Simulation summary

Formula & Case & Method & Remark & Segregation energy from the film's middle (negative if favorable) [eV per Hf] \\
\hline
vacuum-separated ZrO₂ (001) slab containing 6 cation layers and constructed from the monoclinic structure (space group P21/c) & 2×1 cell, bare, doped with 1 Hf for Zr per 54 Å² cell, dopants in the second cation layer & r²SCAN+rVV10 & this method missed its lab check & -0.026 \\